Q: What does anisotropic Eliashberg theory in PBEsol give for Sc₆Rh₇Al₁₆ (space group Fm3̄m)?
A: The superconducting temperature by anisotropic Eliashberg theory is 4.9 K.